With optB88-vdW//r2SCAN+rVV10, we obtain for (dimethylamino)dimethyl(3,3,3-trifluoropropyl)silane adsorbed on clean (100) surface of TiN (surface cell area 1.16 nm²) (remark: not checked against measurements) a molecular adsorption energy (negative if bound) of -1.37 eV. Calculations on tetrakis(ethylmethylamido)hafnium adsorbed on OH-terminated α-cristobalite SiO₂(101) (single silanols, 4.9 OH/nm²) (surface cell area 1.63 nm²) with rev-vdW-DF2//r2SCAN+rVV10 (remark: not checked against measurements) yield a molecular adsorption energy (negative if bound) of -1.08 eV. Calculations on HfI4 adsorbed on a full inhibitor layer of acetic acid (bound by AcOH + OH* → C2H3O2* + H2O; 6.7 per nm²), less one molecule per cell, on OH-terminated amorphous HfO₂ (6.7 OH nm⁻²) (surface cell area 1.19 nm²) with rev-vdW-DF2//r2SCAN+rVV10 (remark: not checked against measurements; includes a rearrangement of the surface; one patch of a glass that a learned potential made) yield a molecular adsorption energy (negative if bound) of -1.24 eV. Calculations on the reaction [C4H9N]H* + Ru(EtCp)2 → [C4H9N]Ru(EtCp)* + EtCpH (Ru(EtCp)2 = bis(ethylcyclopentadienyl)ruthenium) at a full inhibitor layer of butylamine (bound by BuNH2 → C4H10N* + ½ H2; 2.5 per nm²) on bare Ru(0001) (1.57 nm² cell, gas at 10 Pa) with transition-state theory on r2SCAN+rVV10 (remark: not checked against measurements; an unconfirmed saddle; the separated products may be too high; with estimated vibrations) yield a log10 of the net rate per site in s⁻¹, ignoring competing reactions (150 °C) of -23.5, a log10 of the net rate per site in s⁻¹, ignoring competing reactions (250 °C) of -18.9 and a log10 of the net rate per site in s⁻¹, ignoring competing reactions (350 °C) of -16.1. With optB88-vdW//r2SCAN+rVV10, we obtain for tetrakis(dimethylamido)hafnium adsorbed on a full inhibitor layer of aniline (bound by aniline → C6H6N* + ½ H2; 3.9 per nm²) on clean distorted cubic-phase TaN(100) (surface cell area 1.54 nm²) (remark: not checked against measurements; its electronic state is in doubt; the ideal slab's distortion is peculiar to this cell) a molecular adsorption energy (negative if bound) of -0.97 eV. With transition-state theory on optB88-vdW//r2SCAN+rVV10, we obtain for the reaction [C3H4F3S]* + HfCl4 → Cl* + [C3H4F3S]HfCl3 at a full inhibitor layer of CF3C2H4SH (bound by CF3C2H4SH → C3H4SF3* + ½ H2; 6.1 per nm²), less one molecule per cell, on Cu (111), bare (10 Pa gas pressure, 1.48 nm² cell) (remark: not checked against measurements; from a constrained structure, not a true saddle; the reference layer relaxed to a lower form; the separated products may be too high; with estimated vibrations) a log10 of the net rate per site in s⁻¹, ignoring competing reactions (150 °C) of -20.5, a log10 of the net rate per site in s⁻¹, ignoring competing reactions (250 °C) of -16.6 and a log10 of the net rate per site in s⁻¹, ignoring competing reactions (350 °C) of -13.9. With transition-state theory on rev-vdW-DF2//r2SCAN+rVV10, we obtain for the reaction [C6H6N]* + HfCp2Cl2 → Cl* + [C6H6N]Hf(C5H5)2Cl* (HfCp2Cl2 = dichlorobis(cyclopentadienyl)hafnium) at a full inhibitor layer of aniline (bound by aniline → C6H6N* + ½ H2; 2.7 per nm²), less one molecule per cell, on W (110), bare (10 Pa gas pressure, 1.48 nm² cell) (remark: not checked against measurements; from a constrained structure, not a true saddle; with estimated vibrations) a log10 of the rate constant of the reaction from the adsorbed state in s⁻¹ (250 °C) of -3.0. With transition-state theory on optB88-vdW//r2SCAN+rVV10, we obtain for the reaction [C5H14NSi]* + HfCl4 → Cl* + [C5H14NSi]HfCl3* at a full inhibitor layer of (dimethylamino)trimethylsilane (bound by SiMe3(NMe2) → SiC5H14N* + ½ H2; 1.9 per nm²) on Ir (111), bare (10 Pa gas pressure, 1.59 nm² cell) (remark: not checked against measurements; a higher saddle may lie on the way; an unconfirmed saddle; with estimated vibrations) a Arrhenius activation energy of the reaction from the adsorbed state (250 °C) of 0.40 eV. Calculations on the reaction Ru(C5H5)* + H2 → RuH* + CpH on amorphous TiO2 with 4.1 OH per nm², carrying the product of O-H* + RuCp2 → O-Ru(C5H5)* + CpH (1.46 nm² cell, gas at 10 Pa) with transition-state theory on rev-vdW-DF2//r2SCAN+rVV10 (remark: not checked against measurements; a higher saddle may lie on the way; a structure isn't fully relaxed; includes a rearrangement of the surface; one patch of a glass that a learned potential made; the adsorbed and transition states count from slightly different forms of the surface; the reference surface relaxed to a lower form; with estimated vibrations) yield a log10 of the net rate per site in s⁻¹, ignoring competing reactions (150 °C) of -27.1, a log10 of the net rate per site in s⁻¹, ignoring competing reactions (250 °C) of -20.6, a log10 of the net rate per site in s⁻¹, ignoring competing reactions (350 °C) of -16.3 and a log10 of the net rate per site in s⁻¹, ignoring competing reactions (450 °C) of -13.1. Calculations on the reaction Ru(tmm)(CO)3 → C7H5O3Ru* + H* (by C-H scission, and then H2O leaves to the gas; Ru(tmm)(CO)3 = tricarbonyl(trimethylenemethane)ruthenium) at a full inhibitor layer of (dimethylamino)trimethylsilane (bound by SiMe3(NMe2) + H* → SiC3H9* + C2H7N; 2.8 per nm²), less one molecule per cell, on native oxide of Co metal (wurtzite CoO(0001) model, 5.7 bridging OH groups per nm²) (10 Pa gas pressure, 1.40 nm² cell) with transition-state theory on optB88-vdW//r2SCAN+rVV10 (remark: not checked against measurements; this method nearly closes the oxide's gap; with estimated vibrations) yield a Arrhenius activation energy of the reaction from the adsorbed state (250 °C) of 1.15 eV, a log10 of the rate constant of the reaction from the adsorbed state in s⁻¹ (250 °C) of 1.2, a log10 of the reverse rate constant in s⁻¹ (250 °C) of 7.7, a Arrhenius activation energy of desorption of the gaseous product (250 °C) of 0.68 eV, a log10 of the rate constant of desorption of the gaseous product in s⁻¹ (250 °C) of 10.2 and a log10 of the reaction probability per collision (250 °C) of -8.2. Calculations on the reaction SiMe2Cl2 → SiMe2Cl* + Cl* (with one of the surface's OH pulled off it and onto the Si in the product's settled form, so that the unit has no bond to the surface; SiMe2Cl2 = dichlorodimethylsilane) on OH-terminated amorphous Al₂O₃ (7.2 OH nm⁻²) (surface cell area 1.11 nm²) with r2SCAN+rVV10 (remark: one patch of a glass that a learned potential made; the slab has a lower form) yield a Si-O distance at the transition state (a bond that the reaction forms) of 1.96 Å, a Cl-Al distance at the transition state (a bond that the reaction forms) of 2.54 Å, a Si-Cl distance at the transition state (a bond that the reaction breaks) of 2.36 Å and a lower bound on the transition state's imaginary frequency of 68 cm-1. Calculations on the reaction O-H* + Ru(cymene)(chd) → O-Ru(chd)(cymene·H)* (Ru(cymene)(chd) = (1,3-cyclohexadiene)(p-cymene)ruthenium) on OH-terminated amorphous Ta₂O₅ (4.7 OH nm⁻²) (surface cell area 1.27 nm²) with optB88-vdW//r2SCAN+rVV10 (remark: not checked against measurements; one patch of a glass that a learned potential made; the slab has a lower form) yield a reaction energy (from the separated reactants to the adsorbed products) of -0.79 eV. With r2SCAN+rVV10, we obtain for the reaction Ru(acac)2(CO)2 → Ru(acac)2(CO)* + CO* (Ru(acac)2(CO)2 = bis(acetylacetonato)dicarbonylruthenium) on bare Pt(111) (1.67 nm² cell) a Bader charge of the reacting Ru atom at the transition state of 1.27 e and a Bader charge of the reacting C atom at the transition state of 1.05 e. Calculations on the reaction Ge-H* + Si2H6 → Ge-SiH3* + SiH4 on Ge(100)-(2×1), with one H on each dimer atom (1.28 nm² cell, gas at 10 Pa) with transition-state theory on r2SCAN+rVV10 (remark: this method missed its lab check on sticking probabilities; other bonds change too; with estimated vibrations) yield a log10 of the prefactor of the reaction from the adsorbed state in s⁻¹ (250 °C) of 13.3 and a log10 of the rate constant of the reaction from the adsorbed state in s⁻¹ (250 °C) of -6.2. Calculations on tricarbonyl(trimethylenemethane)ruthenium adsorbed on β-Si₃N₄(0001) with Cl and NH coverages of 6.0 and 6.0 nm⁻² (surface cell area 1.50 nm²) with transition-state theory on optB88-vdW//r2SCAN+rVV10 (remark: not checked against measurements) yield a log10 of the rate constant of molecular desorption in s⁻¹ (150 °C) of 12.4. Calculations on the reaction [C4H9S]* + Hf(NMe2)4 → NMe2* + [C4H9S]Hf(NMe2)3 (Hf(NMe2)4 = tetrakis(dimethylamido)hafnium) at a full inhibitor layer of butanethiol (bound by BuSH + NH2* → C4H9S* + NH3; 3.4 per nm²), less one molecule per cell, on Si(100)-(2×1), with one NH2 and one H on each dimer, and every NH2 on the same side of the row (1.18 nm² cell, gas at 10 Pa) with transition-state theory on optB88-vdW//r2SCAN+rVV10 (remark: not checked against measurements; from a constrained structure, not a true saddle; the separated products may be too high; with estimated vibrations) yield a log10 of the net rate per site in s⁻¹, ignoring competing reactions (150 °C) of -6.3, a log10 of the net rate per site in s⁻¹, ignoring competing reactions (250 °C) of -6.4 and a log10 of the net rate per site in s⁻¹, ignoring competing reactions (350 °C) of -6.4. Calculations on the reaction HfCl4 → HfCl3* + Cl* at a full inhibitor layer of butanethiol (bound by BuSH + OH* → C4H9S* + H2O; 5.5 per nm²), less one molecule per cell, on hydroxylated wurtzite ZnO(0001) (5.6 bridging OH/nm²) (surface cell area 1.44 nm²) with ωB97M-V//r2SCAN+rVV10 (remark: not checked against measurements; the polar slab has an unscreened field; the top may be a constrained point on the way into the layer; the top of the way in, as none of the reaction's own was located) yield a transition-state energy (relative to the separated reactants) of 0.04 eV.